Relaxed structures from a DFT study of these cases:
- W on Ga's site with added F near the interface of amorphous HfO2 on amorphous InGaZnO4
- W on Ga's site near the interface of amorphous HfO2 on amorphous InGaZnO4

They can include metastable forms and reference structures, such as a clean host or a free molecule. Learned potentials proposed many of the starting structures, and made any amorphous part.

A periodic cell (Ga19Hf40In20O160WZn20, net moment 1 μB), relaxed in r2SCAN:
260
Lattice="11 0 0 0 11 0 0 0 26.3517" pbc="T T T"
O 7.825 1.046 0.062
O 6.012 8.38 0.106
In 1.698 9.298 0.229
O 5.145 0.07 0.443
O 4.357 5.7 0.424
Ga 0.824 4.329 0.718
O 3.413 8.258 0.656
In 9.487 2.157 0.913
O 10.309 5.561 0.852
Zn 5.21 2.01 1.008
O 0.199 7.93 1.107
O 7.576 9.772 1.528
Zn 6.955 7.514 1.612
O 7.146 5.429 1.712
In 4.813 9.563 1.823
O 0.723 10.275 1.83
In 1.846 1.031 1.91
In 9.662 9.573 1.856
O 0.713 2.836 1.983
O 1.813 5.361 1.966
Zn 7.251 0.591 2.092
O 3.622 2.143 2.181
Ga 8.964 5.501 2.239
In 3.627 6.583 2.212
O 8.778 7.46 2.273
O 6.596 2.413 2.369
Ga 0.645 6.767 2.478
O 9.26 0.795 2.605
O 9.185 3.643 2.671
O 5.334 7.748 2.79
O 3.174 10.44 2.831
Zn 2.919 3.762 2.891
Zn 6.188 4.206 2.95
O 1.981 7.821 3.118
O 5.811 10.856 3.393
O 4.479 4.864 3.451
O 10.437 5.92 3.616
Ga 1.587 9.602 3.577
Zn 4.206 0.941 3.713
In 0.08 3.838 3.807
Zn 8.094 2.463 3.894
O 10.328 9.287 3.915
O 1.199 0.605 4.077
O 7.661 5.999 4.519
In 9.111 7.608 4.505
In 10.164 0.372 4.595
O 1.977 4.009 4.576
In 5.772 7.223 4.774
Ga 6.807 10.4 4.846
O 3.656 6.802 4.939
O 7.293 8.679 4.948
O 6.711 3.331 5.039
O 8.125 0.738 5.17
O 10.197 2.602 5.201
O 3.719 1.753 5.379
O 2.018 9.396 5.438
In 3.668 4.79 5.536
Ga 7.258 4.854 5.912
In 1.992 0.637 6.069
Zn 5.388 2.176 6.117
Ga 2.987 7.986 6.129
O 5.948 0.108 6.327
O 5.666 5.693 6.356
O 9.954 7.491 6.431
O 10.952 10.762 6.495
O 4.754 8.487 6.666
Zn 0.377 8.806 6.734
Ga 10.652 3.008 6.95
Ga 7.736 0.989 7.064
O 0.127 4.734 7.317
O 8.334 4.942 7.415
O 1.837 7.389 7.419
O 3.339 4.387 7.547
Ga 9.833 6.059 7.528
Ga 4.861 10.143 7.463
O 1.015 1.901 7.636
O 3.111 10.734 7.648
O 6.481 2.255 7.708
O 9.187 2.176 7.777
Zn 5.663 7.086 7.757
O 8.441 10.534 7.92
Zn 1.793 5.53 8.032
In 10.325 0.358 8.461
O 0.568 9.487 8.82
O 7.163 7.539 8.855
In 7.806 3.479 8.952
Zn 2.136 2.206 9.13
O 5.6 10.41 9.097
Ga 4.295 4.483 9.215
O 4.546 6.397 9.176
Ga 2.34 9.975 9.158
O 10.347 6.565 9.275
Zn 5.536 1.34 9.486
In 7.586 9.435 9.548
O 4.006 2.625 9.574
O 3.592 8.817 9.829
O 6.141 4.536 9.98
O 2.435 5.306 10.036
Ga 10.973 8.188 10.014
O 2.235 0.384 10.3
O 10.059 0.933 10.44
O 7.088 2.083 10.364
Ga 3.221 7.038 10.387
O 9.171 3.935 10.523
In 6.362 6.607 10.58
Ga 9.705 5.665 10.777
O 9.476 8.835 10.776
O 1.453 2.674 10.952
O 1.493 7.799 11.048
Ga 4.683 9.786 11.04
In 8.137 0.468 11.293
Zn 0.663 0.719 11.444
O 6.149 8.694 11.438
O 5.063 0.524 11.465
In 3.462 1.795 11.62
Ga 1.772 4.356 11.59
O 8.245 6.377 11.642
Zn 6.684 3.305 11.775
O 4.507 6.685 11.844
O 0.114 5.247 11.904
O 3.596 3.902 12.101
In 9.819 3.128 12.379
O 3.398 9.314 12.571
In 8.881 8.392 12.724
O 0.65 10.016 12.694
O 7.989 2.079 12.881
W 1.654 8.481 12.93
Ga 4.402 5.257 12.959
O 10.977 1.61 13.183
O 6.184 4.537 13.159
O 8.521 10.482 13.18
Zn 5.709 8.165 13.279
O 10.782 7.588 13.397
O 2.928 1.056 13.511
O 2.228 6.751 13.544
O 1.404 3.989 13.559
Zn 7.847 5.744 13.622
O 9.503 4.577 13.928
O 7.427 7.591 13.908
Zn 10.404 10.834 13.928
Hf 0.382 5.734 14.095
Zn 3.5 10.321 14.299
Hf 1.58 2.188 14.434
Hf 7.719 0.915 14.674
O 4.337 5.551 14.804
O 4.716 8.422 14.889
O 1.968 8.879 14.956
O 5.846 2.216 15.113
Hf 5.765 4.211 15.337
O 9.324 10.991 15.531
O 0.93 0.394 15.646
O 7.406 5.218 15.647
Hf 3.202 7.177 15.648
O 6.546 10.631 15.573
O 8.65 2.401 15.765
O 3.009 2.764 15.841
O 10.256 6.05 15.804
O 0.276 2.931 15.86
O 1.716 5.676 15.894
Hf 9.249 4.313 16.115
O 3.978 10.701 16.145
Hf 4.569 1.498 16.561
Hf 5.659 9.196 16.619
Hf 10.27 1.32 16.72
Hf 1.034 9.689 16.807
O 7.223 7.987 17.077
O 10.527 8.239 17.149
O 5.446 4.192 17.275
O 4.497 7.487 17.316
O 2.064 7.874 17.276
Hf 1.805 3.485 17.413
Hf 0.478 6.435 17.434
O 10.834 4.353 17.637
O 8.324 4.683 17.918
O 10.47 10.632 17.916
Hf 6.831 6.049 18.028
O 5.825 1.443 18.072
Hf 8.849 8.758 18.201
O 2.256 10.314 18.225
O 3.447 2.396 18.291
O 0.996 1.954 18.389
O 9.298 2.003 18.372
O 2.056 5.227 18.571
O 5.129 9.773 18.588
O 7.886 10.454 18.612
Hf 3.385 8.555 18.965
Hf 5.218 3.271 19.18
O 8.058 7.145 19.222
Hf 9.792 3.806 19.324
O 10.521 6.136 19.329
O 5.733 5.392 19.544
Hf 2.493 0.884 19.63
Hf 9.543 0.441 19.691
Hf 6.21 0.184 19.776
O 1.541 7.853 19.769
O 9.851 8.963 19.999
O 6.811 2.586 20.193
O 4.505 1.283 20.355
Hf 1.319 5.821 20.381
O 8.554 4.786 20.501
O 0.442 0.226 20.573
O 4.175 7.611 20.56
O 2.915 9.992 20.569
O 0.399 4.033 20.681
O 9.617 2.243 20.828
O 4.142 3.869 20.78
Hf 9.195 6.671 20.934
O 7.994 0.2 20.983
Hf 0.665 9.18 21.087
O 2.217 2.032 21.323
Hf 4.606 5.772 21.547
O 5.913 9.885 21.462
Hf 7.529 3.558 21.789
O 0.072 7.014 21.788
Hf 0.335 2.252 21.889
O 7.872 7.823 21.885
O 2.493 5.967 21.985
O 6.442 5.23 22.21
Hf 4.088 9.237 22.228
Hf 4.078 2.355 22.305
Hf 7.827 9.776 22.43
O 2.003 8.712 22.59
O 10.023 9.571 22.563
O 3.964 0.229 22.817
O 8.859 5.546 22.844
O 6.103 2.452 22.883
O 5.005 7.382 23.041
O 4.08 4.302 23.194
O 8.653 2.869 23.343
O 0.561 0.809 23.439
O 0.354 3.403 23.524
Hf 7.18 6.702 23.548
Hf 1.467 6.978 23.466
O 8.457 0.07 24.039
O 7.165 8.737 24.123
O 3.209 2.123 24.271
Hf 9.617 4.417 24.406
Hf 10.345 10.415 24.397
O 6.067 0.304 24.544
O 3.905 9.262 24.485
Hf 7.222 2.015 24.624
O 0.029 6.021 24.593
O 2.893 6.345 24.708
Hf 4.07 0.24 24.851
O 5.828 5.822 24.854
O 0.558 8.619 24.881
Hf 1.152 2.051 24.999
Hf 3.939 4.347 25.159
O 8.436 6.334 25.23
Hf 4.533 7.421 25.308
O 5.506 3.048 25.721
O 8.164 3.619 25.678
Hf 7.208 10.019 25.793
O 10.746 0.787 25.915
O 10.69 3.31 25.926
Hf 10.097 7.263 25.882
O 9.248 9.234 25.911
O 2.201 3.686 25.992
O 2.335 0.382 26.093
Zn 6.759 4.852 26.273

A periodic cell (Ga19Hf40In20O160WZn20, charge +2, net moment 1 μB), relaxed in r2SCAN:
260
Lattice="11 0 0 0 11 0 0 0 26.3517" pbc="T T T"
O 7.942 1.076 0.066
O 6.082 8.416 0.11
In 1.742 9.31 0.283
O 4.434 5.735 0.437
O 5.207 0.127 0.515
Ga 0.838 4.342 0.737
O 3.473 8.276 0.685
O 10.337 5.576 0.843
Zn 5.244 2.074 1.044
In 9.607 2.115 0.966
O 0.213 7.944 1.137
O 7.642 9.794 1.522
O 7.194 5.432 1.65
Zn 6.982 7.499 1.6
In 1.894 1.042 1.944
In 4.867 9.581 1.85
In 9.701 9.553 1.885
O 0.756 10.285 1.879
O 0.727 2.833 1.999
O 1.838 5.373 1.99
Zn 7.279 0.613 2.064
O 3.655 2.171 2.227
Ga 8.999 5.501 2.221
In 3.651 6.605 2.21
O 8.786 7.454 2.305
O 6.622 2.427 2.418
Ga 0.672 6.786 2.51
O 9.277 0.811 2.658
O 9.216 3.655 2.673
O 5.37 7.748 2.792
Zn 2.951 3.795 2.916
Zn 6.206 4.247 2.877
O 3.218 10.449 2.861
O 2.017 7.836 3.139
O 5.859 10.864 3.407
O 4.523 4.896 3.473
O 10.46 5.928 3.632
Ga 1.631 9.618 3.599
Zn 4.252 0.952 3.73
In 0.098 3.848 3.818
Zn 8.115 2.469 3.89
O 10.33 9.275 3.95
O 1.223 0.614 4.106
O 7.649 5.972 4.532
In 9.103 7.594 4.514
In 10.179 0.37 4.595
O 1.995 4.012 4.602
In 5.778 7.181 4.763
Ga 6.832 10.376 4.859
O 3.666 6.804 4.978
O 7.279 8.647 5.001
O 6.764 3.275 5.101
O 8.145 0.701 5.213
O 10.201 2.614 5.208
O 3.728 1.745 5.404
O 2.036 9.411 5.469
In 3.669 4.789 5.568
Ga 7.254 4.829 5.923
In 2.001 0.649 6.087
Zn 5.407 2.182 6.086
Ga 2.981 7.988 6.152
O 5.955 0.094 6.346
O 5.643 5.64 6.368
O 9.926 7.494 6.457
O 10.95 10.752 6.49
O 4.728 8.488 6.735
Zn 0.369 8.796 6.71
Ga 10.63 3.026 6.952
Ga 7.712 0.995 7.064
O 0.089 4.741 7.384
O 8.304 4.936 7.447
O 1.817 7.405 7.441
Ga 4.836 10.161 7.459
O 0.987 1.907 7.644
O 3.299 4.411 7.596
Ga 9.789 6.066 7.552
O 6.433 2.24 7.737
Zn 5.587 7.028 7.748
O 3.108 10.767 7.71
O 9.156 2.181 7.769
Zn 1.758 5.557 8.049
O 8.41 10.559 7.982
In 10.335 0.371 8.409
O 7.136 7.445 8.805
O 0.53 9.498 8.812
In 7.779 3.458 8.946
O 5.627 10.45 9.107
Zn 2.055 2.222 9.176
O 4.51 6.417 9.244
Ga 2.289 9.985 9.192
Ga 4.216 4.5 9.262
O 10.259 6.591 9.311
Zn 5.458 1.435 9.427
In 7.598 9.325 9.437
O 3.93 2.643 9.658
O 3.561 8.848 9.886
O 6.08 4.494 10.017
Ga 10.875 8.236 9.997
O 2.402 5.344 10.105
O 2.159 0.401 10.322
O 7.041 2.022 10.345
O 10.016 0.882 10.37
Ga 3.164 7.074 10.457
O 9.002 3.943 10.615
In 6.324 6.573 10.558
O 9.331 8.902 10.705
Ga 9.613 5.662 10.787
Ga 4.822 9.872 10.817
O 1.369 2.703 10.972
O 1.38 7.865 11.04
In 8.173 0.563 11.292
O 6.198 8.731 11.332
Zn 0.59 0.691 11.458
O 4.98 0.506 11.574
Ga 1.689 4.375 11.633
O 8.178 6.431 11.648
In 3.368 1.802 11.688
Zn 6.697 3.349 11.749
O 0.012 5.22 11.904
O 4.52 6.745 11.9
O 3.45 3.92 12.235
In 9.805 3.193 12.466
O 3.092 9.248 12.563
In 8.714 8.371 12.67
O 0.38 9.927 12.656
O 7.894 2.112 12.88
Ga 4.371 5.268 12.971
W 1.49 8.493 12.963
O 8.25 10.44 13.048
O 10.76 1.485 13.075
O 6.139 4.548 13.179
Zn 5.578 8.155 13.176
O 2.098 6.684 13.306
O 10.645 7.573 13.324
O 2.673 1.005 13.481
O 1.095 3.871 13.638
Zn 7.715 5.767 13.708
O 9.321 4.633 13.937
O 7.262 7.601 13.922
Zn 10.083 10.796 13.919
Hf 0.313 5.747 14.09
Zn 3.505 10.377 14.271
Hf 1.288 2.041 14.522
Hf 7.265 1.007 14.583
O 5.471 2.203 14.831
O 4.34 5.587 14.812
O 4.598 8.639 14.767
O 1.785 8.756 14.841
Hf 5.659 4.13 15.366
O 0.46 0.239 15.467
O 8.707 10.848 15.459
O 10.607 2.633 15.62
Hf 3.256 7.235 15.597
O 5.895 10.878 15.649
O 1.706 5.89 15.71
O 8.067 2.387 15.786
O 10.209 5.987 15.817
O 7.268 5.173 15.887
O 2.569 2.536 15.978
Hf 9.292 4.151 16.053
O 3.232 10.765 16.164
Hf 4.468 1.365 16.536
Hf 9.752 1.084 16.588
Hf 5.778 9.092 16.657
Hf 1.229 9.825 16.812
O 4.803 3.588 17.026
O 7.433 8.091 17.021
O 4.61 7.498 17.137
O 10.69 8.279 17.111
O 2.202 7.946 17.256
O 0.16 4.241 17.41
Hf 0.565 6.419 17.355
Hf 2.062 3.443 17.725
O 8.73 4.683 17.892
Hf 7.298 6.044 17.891
O 10.547 10.681 17.853
O 5.836 1.323 18.031
Hf 9.064 8.869 18.182
O 9.41 2.04 18.32
O 3.455 2.049 18.394
O 2.209 10.319 18.447
O 2.235 5.314 18.508
O 5.22 9.683 18.525
O 8.032 10.569 18.531
O 6.061 5.02 18.907
O 1.049 2.294 18.98
Hf 3.449 8.489 18.971
Hf 5.321 3.121 19.098
O 8.36 7.192 19.177
Hf 10.203 3.768 19.253
O 10.748 6.05 19.272
Hf 9.729 0.49 19.719
Hf 6.367 0.204 19.78
Hf 2.62 0.81 19.828
O 1.551 7.964 19.756
O 9.962 9.198 19.982
O 6.929 2.447 20.147
O 3.936 6.977 20.213
O 8.77 4.68 20.396
Hf 1.599 5.98 20.358
O 4.655 1.24 20.457
O 3.243 9.872 20.61
O 0.615 0.228 20.683
O 4.356 3.867 20.74
O 9.808 2.273 20.794
O 0.588 4.2 20.821
Hf 9.366 6.53 20.912
O 8.146 0.189 20.973
Hf 0.702 9.197 21.157
O 6.044 9.839 21.435
O 2.395 2.04 21.489
Hf 7.693 3.526 21.684
Hf 4.571 5.696 21.739
O 0.174 7.074 21.758
O 8.069 7.776 21.842
Hf 0.497 2.378 21.905
O 6.544 5.24 22.052
O 2.498 5.888 22.146
Hf 4.246 2.357 22.351
Hf 4.219 9.359 22.363
Hf 7.972 9.724 22.388
O 2.129 8.736 22.614
O 10.133 9.549 22.608
O 8.939 5.484 22.782
O 4.118 0.282 22.909
O 6.272 2.484 22.886
O 5.044 7.425 22.931
O 8.842 2.83 23.244
O 4.171 4.277 23.24
O 0.633 0.855 23.478
Hf 7.272 6.69 23.473
Hf 1.532 7.016 23.513
O 0.498 3.448 23.588
O 8.542 0.079 24.022
O 7.218 8.739 24.067
O 3.317 2.145 24.358
Hf 9.715 4.408 24.363
Hf 10.441 10.446 24.421
O 6.158 0.344 24.608
Hf 7.418 1.98 24.551
O 0.088 6.044 24.593
O 4.016 9.314 24.554
O 2.966 6.389 24.747
O 5.882 5.883 24.798
O 0.634 8.649 24.918
Hf 4.168 0.3 24.973
Hf 1.235 2.061 25.035
Hf 3.976 4.361 25.227
O 8.506 6.372 25.15
Hf 4.609 7.452 25.335
O 8.189 3.66 25.522
O 5.538 3.132 25.801
Hf 7.302 10.022 25.781
O 10.72 3.302 25.943
Hf 10.143 7.275 25.871
O 9.306 9.244 25.897
O 10.845 0.774 25.963
O 2.245 3.713 26.05
O 2.41 0.389 26.164
Zn 6.796 4.836 26.207

A periodic cell (Ga19Hf40In20O160WZn20, charge +2, net moment 1 μB), relaxed in r2SCAN:
260
Lattice="11 0 0 0 11 0 0 0 26.3517" pbc="T T T"
O 7.877 1.046 0.054
O 6.053 8.4 0.099
In 1.727 9.317 0.229
O 4.377 5.703 0.43
O 5.19 0.081 0.455
Ga 0.865 4.342 0.71
O 3.438 8.267 0.662
In 9.537 2.16 0.889
O 10.372 5.593 0.865
Zn 5.234 2.019 0.986
O 0.219 7.956 1.119
O 7.63 9.774 1.53
Zn 6.981 7.503 1.582
O 7.183 5.433 1.672
In 4.845 9.563 1.816
O 0.745 10.291 1.842
In 1.885 1.041 1.898
In 9.698 9.556 1.856
O 0.75 2.837 1.968
O 1.838 5.361 1.988
Zn 7.267 0.59 2.067
O 3.661 2.154 2.185
Ga 8.997 5.51 2.213
In 3.636 6.597 2.19
O 8.786 7.452 2.299
O 6.614 2.413 2.354
Ga 0.657 6.773 2.481
O 9.255 0.862 2.64
O 9.223 3.663 2.624
Zn 6.186 4.207 2.847
O 5.356 7.738 2.772
O 3.207 10.448 2.821
Zn 2.947 3.777 2.874
O 2.001 7.817 3.141
O 5.848 10.847 3.396
O 4.521 4.873 3.455
O 10.458 5.928 3.634
Ga 1.628 9.612 3.558
Zn 4.244 0.946 3.695
Zn 8.145 2.446 3.816
In 0.101 3.842 3.767
O 10.33 9.281 3.924
O 1.226 0.608 4.078
O 7.659 5.957 4.529
In 9.113 7.592 4.506
In 10.193 0.37 4.571
O 1.992 3.968 4.577
In 5.793 7.119 4.716
Ga 6.829 10.343 4.837
O 3.69 6.769 4.971
O 7.27 8.612 5.004
O 6.812 3.22 5.055
O 8.17 0.64 5.208
O 10.208 2.625 5.176
O 3.753 1.73 5.389
O 2.071 9.419 5.427
In 3.661 4.74 5.53
Ga 7.284 4.773 5.889
In 2.026 0.62 6.051
Zn 5.452 2.141 6.052
Ga 2.996 7.981 6.106
O 5.975 0.067 6.335
O 5.643 5.527 6.354
O 9.926 7.514 6.464
O 10.966 10.731 6.483
O 4.735 8.453 6.733
Zn 0.4 8.792 6.693
Ga 10.679 3.057 6.901
Ga 7.753 0.984 7.033
O 0.115 4.758 7.432
O 8.364 4.893 7.392
O 1.829 7.43 7.402
Ga 4.838 10.139 7.438
O 1.025 1.912 7.58
O 3.283 4.386 7.581
Ga 9.799 6.079 7.551
O 6.486 2.23 7.715
O 9.23 2.164 7.729
Zn 5.605 6.972 7.668
O 3.114 10.735 7.709
Zn 1.785 5.606 8.085
O 8.44 10.621 8.072
In 10.404 0.402 8.402
O 7.197 7.292 8.696
In 7.904 3.423 8.905
O 0.572 9.528 8.851
Zn 2.152 2.316 9.034
Ga 4.47 4.386 9.039
O 5.637 10.347 9.078
O 4.569 6.3 9.198
In 7.5 9.23 9.229
Ga 2.347 9.99 9.23
O 10.223 6.668 9.334
Zn 5.571 1.317 9.417
O 4.036 2.618 9.521
O 6.207 4.428 9.93
Ga 10.761 8.343 9.981
O 3.542 8.816 10.01
O 2.179 5.604 10.106
O 2.213 0.431 10.329
O 7.194 1.964 10.29
O 10.086 0.901 10.388
Ga 3.305 7.023 10.414
In 6.391 6.508 10.505
O 9.101 3.95 10.602
O 9.207 9.067 10.647
O 1.397 2.784 10.815
Ga 9.681 5.673 10.805
O 6.42 8.739 11.116
Ga 4.832 9.819 11.081
O 1.183 7.998 11.224
In 8.28 0.559 11.305
O 5.11 0.622 11.372
Zn 0.676 0.894 11.45
In 3.447 1.849 11.536
Ga 1.685 4.436 11.528
Zn 6.692 3.239 11.699
O 8.215 6.413 11.657
O 4.585 6.701 11.85
O 3.479 3.962 12.013
O 0.044 5.288 11.986
In 8.207 8.482 12.445
In 9.723 3.187 12.484
O 4.008 9.327 12.723
O 0.427 10.047 12.736
O 7.881 2.085 12.911
Ga 4.479 5.171 12.862
W 0.977 8.362 13.036
O 10.805 1.58 13.143
O 6.179 4.457 13.111
O 8.235 10.49 13.082
O 2.711 1.063 13.312
Zn 5.31 8.106 13.412
O 2.002 6.716 13.471
O 10.434 7.591 13.457
O 1.261 3.846 13.587
Zn 7.729 5.757 13.691
O 7.051 7.561 13.834
Zn 10.093 10.886 13.936
O 9.409 4.601 13.984
Hf 0.322 5.512 14.187
Zn 3.464 10.424 14.157
Hf 1.461 2.052 14.509
Hf 7.359 1.028 14.698
O 4.263 5.537 14.684
O 1.795 8.819 14.716
O 5.617 2.279 15.125
O 4.639 8.267 15.289
Hf 5.654 4.255 15.439
Hf 3.01 7.112 15.355
O 0.598 0.306 15.475
O 8.881 10.947 15.487
O 7.341 5.206 15.619
O 8.387 2.423 15.74
O 5.991 10.831 15.68
O 2.87 2.634 15.863
O 0.063 2.832 15.886
O 1.687 5.585 15.86
O 10.241 6.015 15.87
O 3.252 10.769 16.02
Hf 9.159 4.305 16.219
Hf 9.978 1.216 16.611
Hf 4.48 1.272 16.573
Hf 5.82 9.044 16.774
Hf 1.241 9.793 16.775
O 7.489 8.053 16.936
O 2.343 7.879 17.121
O 10.764 8.278 17.125
O 5.369 4.329 17.351
Hf 1.757 3.401 17.491
Hf 0.565 6.431 17.476
O 10.855 4.359 17.654
O 10.502 10.648 17.816
O 5.032 7.416 17.855
O 5.839 1.495 18.031
O 8.271 4.676 17.953
Hf 6.726 6.147 18.195
Hf 9.01 8.777 18.16
O 9.294 2.005 18.32
O 3.454 2.315 18.276
O 2.24 10.31 18.348
O 5.083 9.948 18.482
O 7.942 10.432 18.547
O 1.001 2.009 18.625
O 2.087 5.191 18.558
Hf 3.523 8.528 19.038
Hf 5.208 3.238 19.176
O 8.094 7.228 19.23
Hf 9.819 3.789 19.327
O 10.562 6.175 19.308
Hf 9.666 0.426 19.672
Hf 2.543 0.877 19.71
O 5.813 5.328 19.716
O 1.639 7.81 19.679
Hf 6.307 0.277 19.762
O 9.969 9.044 19.956
O 6.832 2.518 20.169
O 4.548 1.292 20.366
Hf 1.37 5.808 20.395
O 8.599 4.786 20.519
O 0.525 0.205 20.613
O 4.253 7.614 20.645
O 3 9.954 20.604
O 0.403 4.07 20.712
O 9.689 2.219 20.773
O 4.154 3.844 20.796
O 8.096 0.193 20.927
Hf 9.241 6.674 20.943
Hf 0.769 9.159 21.064
O 2.26 2.038 21.386
O 5.979 9.934 21.425
Hf 4.662 5.735 21.611
O 0.145 7.046 21.744
Hf 7.53 3.547 21.761
Hf 0.372 2.262 21.897
O 7.911 7.836 21.866
O 2.539 5.956 21.99
Hf 4.121 2.35 22.335
O 6.506 5.21 22.286
Hf 4.175 9.241 22.262
Hf 7.891 9.787 22.399
O 2.077 8.705 22.592
O 10.082 9.569 22.553
O 4.022 0.235 22.834
O 8.949 5.629 22.847
O 6.154 2.429 22.875
O 5.082 7.393 23.08
O 4.142 4.303 23.212
O 8.711 2.898 23.27
O 0.602 0.828 23.445
O 0.41 3.42 23.524
Hf 1.524 6.984 23.473
Hf 7.244 6.727 23.567
O 8.514 0.115 24.005
O 7.245 8.767 24.108
O 3.261 2.128 24.296
Hf 9.683 4.426 24.365
Hf 10.393 10.425 24.378
O 3.958 9.27 24.499
O 6.118 0.306 24.553
Hf 7.303 1.994 24.589
O 0.084 6.029 24.591
O 2.943 6.347 24.703
Hf 4.121 0.245 24.869
O 5.886 5.844 24.879
O 0.61 8.627 24.876
Hf 1.201 2.063 25.006
Hf 3.994 4.347 25.183
O 8.486 6.341 25.249
Hf 4.577 7.422 25.315
O 8.234 3.602 25.626
O 5.566 3.061 25.72
Hf 7.262 10.024 25.788
O 10.792 0.8 25.916
O 10.739 3.335 25.915
Hf 10.149 7.276 25.868
O 9.297 9.249 25.898
O 2.254 3.691 26.008
O 2.377 0.388 26.104
Zn 6.844 4.829 26.231
